Cd3S2Te [P3m1, #156] | CHGNet 0.3.0 (machine-learned potential) | atomic volume: 29.2 Å^3/atom